DFT results

Within r²SCAN + a Boltzmann size-effect model, AlB2-type TaB₂ (space group P6/mmm, #191) ((11-20) top surface, current in that plane and perpendicular to [0001], single crystal with fully diffuse surfaces) (remark: not checked against measurements; its bulk resistivity comes from a calculation that missed its lab check) is found to have an electrical resistivity at T = 295 K for a square cross-section interconnect line with 5 nm width of 24.1 μΩ cm, an electrical resistivity at T = 295 K for a square cross-section interconnect line with 10 nm width of 17.7 μΩ cm and an electrical resistivity at T = 295 K for a square cross-section interconnect line with 20 nm width of 14.5 μΩ cm. Within harmonic transition-state theory on RPBE//rev-vdW-DF2, the reaction Cu(acac)2* + H* → Cu(acac)* + Hacac* on Al-terminated θ-CuAl2(001) (Hacac: acetylacetone (enol), acac: acetylacetonate) (remark: the surface itself rearranges; the barrier may be far too high, as the path may not begin at the reactant's lowest pose) is found to have a log10 of the reverse rate coefficient in s⁻¹ per surface site at 300 °C, for unit coverages of the reacting species of -6.8. Within DFT (PBEsol), the band of the rock of NH2 bonded to Si (2 modes per cell) at the reacting site before the step N-H* + SiMe2(NMe2)2 → N-SiMe2(NMe2)* + HNMe2 on β-Si3N4(0001) with 6.0 NH2 and 6.0 NH per nm² (1.5 nm² cell) (remark: not checked against measurements; less sure, as it couples to atoms that were held) is found to have an IR intensity per cell from the dynamic dipole normal to the surface of 3.3 km/mol. A Ptᵢ center in PtSi (space group Pnma, #62) was studied in r²SCAN + defect scattering theory (remark: not checked against measurements; the crystal distorts easily, so it may depend on the cell; may depend on the cell's size; may not be converged with the cell's size), where its Δρ0,avg/c in the dilute limit equals 25.3 μΩ cm per at.%.